Simulation summary

NaMgAl(CN2)F4 (space group Pnma) (gap: HSE06, wavelength: 546, thickness: 500) was studied in r2SCAN with independent particles and HSE06's gap, at 546 nm, where its refractive index at 546 nm (for photon energies below the direct gap) equals 1.58 and its birefringence Δn at 546 nm for a photon energy below the direct gap equals 0.370.